AgInBi (Imm2) was studied in r2SCAN, where its DOS near E_F (about ±0.2 eV) equals 0.419 states/eV per atom and its Fermi velocity averaged over the Fermi surface equals 9.710 10⁵ m/s.

Within r2SCAN, tetragonal ZrOS (P4/nmm) is found to have a lattice parameter a of 3.601 Å and a c lattice constant of 6.375 Å.

Within r2SCAN, the (010) surface of ordered Sc₀.₈In₀.₂N (Immm) (9.0 Å slab) is found to have an average nearest-neighbor distance of 2.217 Å, a slab thickness d between the centres of the outermost atoms of 6.893 Å and a shortest interatomic contact of 2.183 Å.

Within PBE+D3(BJ), In incorporated on the Mo sublattice (In_Mo) in WMoSSe₃ (P3m1) (site fraction 1/4) is found to have a substitution energy of 4.69 eV.

Within PBEsol, a (0001)-oriented film of Au₂InGa₂ (approximately 13 Å thick, indexed in the ordered unit cell, with Sn on the outermost Ga sites) is found to have an average nearest-neighbor distance of 2.706 Å, a vertical distance between the top and bottom atoms of 11.91 Å and a d_NN between a substituted site and the rest of the film of 2.742 Å.

The (110) surface of TiMoSi4 (F222) (6.1 Å film) was studied in PBEsol (remark: doubtful: it includes the strain energy of another functional's geometry), where its surface energy σ equals 2.70 J/m2.

A 2D sheet of BiSbTe₃ (R3m) (1L) was studied in PBE+D3, where its E_vac − E_VBM equals 5.08 eV.

Within PBEsol, a neutral O monovacancy (V_O) (site 1 of 4) in HfNbTi₂O₈ (Cmm2) (24-site supercell) is found to have a total spin magnetic moment of the cell of 1.895 μ_B and a largest local magnetic moment (spin contribution) of 0.371 μ_B.

Within PBE, a neutral Pb monovacancy (V_Pb) in galena (PbS) (Fm3̄m) (S-rich case, periodic cell with 32 atoms) (remark: doubtful) is found to have a defect formation enthalpy ΔH_f of 1.07 eV.

ordered In₀.₁₂₅Ga₀.₃₇₅Al₀.₅ (Pm) was studied in LDA (remark: doubtful: it includes the strain energy of another functional's geometry), where its alloy formation enthalpy from the Pm parent compounds GaAl and InAl equals 22.05 meV/atom.

half-Heusler LiCdAs was studied in PBE, where its volume per atom equals 21.3 Å³ per atom.

Measurements on Al2Cu (I4/mcm) find a = 6.06, c = 4.87 Å (θ). Within r2SCAN, θ-Al2Cu (I4/mcm) is found to have a lattice parameter a of 5.988 Å and a c lattice constant of 4.813 Å.

Within MACE-MPA-0 (machine-learned potential), Sn₂GeSi₉ (P31m) is found to have an aggregate compressional wave velocity V_P of 6.128 km s⁻¹, a v_t (polycrystal) of 3.361 km s⁻¹ and a Debye characteristic temperature from elastic data of 392.6 K.

CsRbSnBrCl₅ (Imm2) was studied in PBE, where its average distance from Cl to the nearest atom equals 2.476 Å.

Within PBEsol, a neutral P monovacancy (V_P) (site 3 of 5) in Al₆P₅As (Pm) (24-atom supercell, referenced to the pure elements) is found to have a defect formation enthalpy ΔH_f of 3.89 eV.

Within r2SCAN+D3(BJ), the (10-11) surface of Cu2Al3 (R-3m) (9.8 Å film) (remark: doubtful) is found to have a DOS near E_F (about ±0.2 eV) of 0.288 states/eV per atom.

Within r2SCAN, a neutral K monovacancy (V_K) (site 2 of 2) in K₃TaNb₂O₉ (Amm2) (30-site supercell) (remark: doubtful: the moment doesn't fit the electron count, so bands are partly filled on this k-mesh) is found to have a total spin magnetic moment of the cell of 0.509 μ_B and a largest local magnetic moment (spin contribution) of 0.036 μ_B.

Within MACE-MPA-0 (machine-learned potential), the neutral Cu interstitial (Cuᵢ) in ordered Sn₀.₀₆₂₅Ge₀.₁₈₇₅Si₀.₇₅ (P1) (32-atom supercell, referenced to the pure elements) is found to have a defect formation enthalpy ΔH_f of 1.06 eV.

A neutral In-on-P antisite in InAl2PAs2 (Cm) (30-atom cell) was studied in PBE, where its calculated widest gap in the density of states around E_F equals 0.508 eV and its calculated HOMO-LUMO energy gap ΔE_HL equals 0.000 eV.

N incorporated on the O sublattice (N_O) (site 2 of 3) in WO₃ (P2₁/c) (dopant: N, 8.33%) was studied in vdW-DF-cx, where its total spin magnetic moment of the cell equals 0.931 μ_B and its largest local magnetic moment (spin contribution) equals 0.618 μ_B.

The (112̄0) surface of ZnSiP₂ (P3m1) (5.7 Å slab) was studied in PBE (remark: doubtful), where its DOS near E_F (about ±0.2 eV) equals 0.260 states/eV per atom.

As measured, GaAs (cubic, F-43m) has an electron affinity of 4.07 eV. The (101̄0) surface of wurtzite GaAs (P6₃mc) (10.3 Å slab) was studied in r2SCAN, where its electron affinity χ equals 3.77 eV.

Within PBEsol, AlInO₃ (P6₃/mmc) is found to have a lattice parameter a of 3.254 Å and a c lattice constant of 11.90 Å.

Within PBE, ordered AlP₀.₅As₀.₅ (Cm) is found to have a volume per atom of 22.2 Å³ per atom.

Within PBEsol, Sn incorporated on the Nb sublattice (Sn_Nb) in NbMo₂ (P3̄m1) (site fraction 1/9) is found to have a lattice parameter a of 3.007 Å, a c lattice constant of 6.309 Å, a mean dopant–neighbour distance over the 12 closest atoms of 2.905 Å and a per-atom volume change ΔV/V_0 of 0.329 %.

Within r2SCAN, a (110) film of Hf2Au (about 9 Å thick, with Cu for the outermost Au) is found to have a WF of 3.78 eV.

A 2D sheet of ordered WS₁.₅Se₀.₅ (Cm) (1L) was studied in HSE06@PBE (remark: doubtful), where its electron affinity χ equals 3.55 eV.

CdAlGaTe₄ (I4̄) was studied in RPBE+D3, where its formation energy equals -0.43 eV atom⁻¹.

Within PW91, the (100) surface of rutile VO₂ (11.3 Å slab) (remark: doubtful: it includes the strain energy of another functional's geometry) is found to have a surface energy σ of 0.59 J/m2.

Within PBEsol, Sn₂GeSiO₈ (Pm) is found to have a Debye characteristic temperature from elastic data of 645.4 K.

Within PBEsol, the (110) surface of RuIr (P4/mmm) (3.8 Å slab) is found to have a DOS near E_F (about ±0.2 eV) of 1.764 states/eV per atom.

The neutral Cu interstitial (Cuᵢ) in TaMoS₄ (P6̄m2) (24-atom supercell, referenced to the pure elements) was studied in rev-vdW-DF2, where its defect formation enthalpy ΔH_f equals 0.20 eV.